Computed values

MACE-MPA-0 (machine-learned potential) predicts that Ag2HgSnS4 (space group I-42m) (+1% uniaxial strain along [001]) (remark: without LO-TO splitting) has a top optical phonon of 299 cm⁻¹.
r²SCAN gives CdHg2ZnS4 (space group P3m1) (remark: without LO-TO splitting) a top optical phonon of 319 cm⁻¹.
PET-OMat-S (machine-learned potential) predicts that orthorhombic In2Al2N3As (space group No. 35) (remark: without LO-TO splitting) has a top optical phonon of 593 cm⁻¹.
PBEsol gives tetragonal SrLa2Hg3 (space group No. 123) ([100]–[001] shear strain: +4.5%) (remark: without LO-TO splitting) a top optical phonon of 110 cm⁻¹.
PBEsol predicts that orthorhombic CrNbC2 (space group No. 25) (remark: without LO-TO splitting) has a top optical phonon of 610 cm⁻¹.
SevenNet-l3i5+D3(BJ) (machine-learned potential) gives orthorhombic SnSTe (space group No. 24) (remark: doubtful: it relaxed to a cell whose proportions differ from the given one's by over 8%; without LO-TO splitting) a top optical phonon of 294 cm⁻¹.
vdW-DF2 gives cubic Xe (space group No. 223) (remark: without LO-TO splitting) a top optical phonon of 68 cm⁻¹.
PBEsol predicts that tetragonal MgGeP2 (space group No. 122) ([100]–[001] shear strain: +1.5%) (remark: without LO-TO splitting) has a top optical phonon of 381 cm⁻¹.